cubic perovskite CsCaBr₃
functional: HSE06
theoretical least direct gap: 5.96 eV

monoclinic As2Se3 (P21/c)
functional: HSE06
theoretical least direct gap: 2.24 eV
experimental value: As2Se3 (phase not stated): smallest direct gap = 2.2 eV (single crystal, optical absorption and photoconduction)

rhombohedral Bi₂Te₃ (R-3m, #166)
functional: HSE06
theoretical least direct gap: 0.86 eV
experimental value: smallest direct gap = 0.18 eV

LiCuZrS3 (Cmc21)
functional: HSE06
theoretical least direct gap: 1.42 eV

InSeCl (P3m1)
functional: HSE06
theoretical least direct gap: 2.75 eV

K₂Mn₂SbP (P4mm, #99)
functional: HSE06
theoretical least direct gap: 1.47 eV

KBrF₄ (I4/mcm, #140)
functional: HSE06
theoretical least direct gap: 5.31 eV
density: 2.94 g/cm³

Ba₃SeS₂ (P-3m1, #164)
functional: HSE06
theoretical least direct gap: 3.15 eV